{"compound": "MgGa2SiN4", "space_group": "I-42m", "method": "DFT-HSE06", "calculated band gap [eV]": 4.19}
{"compound": "B2AsP", "space_group": "I-42d", "method": "derived from HSE06, and from the study of doping limits (r2SCAN, against HSE06's band edges)", "energy span from the hole-doping limit to the electron-doping limit [eV]": 3.15}
{"compound": "Na2MnO3", "space_group": "C2/m", "method": "r2SCAN+rVV10", "total magnetic moment per atom [μB per atom]": 0.00}
{"compound": "AlTeI", "space_group": "Pnma", "method": "the study of doping limits (r2SCAN+rVV10, against HSE06's band edges)", "n-type doping limit below the CBM [eV]": 0.09}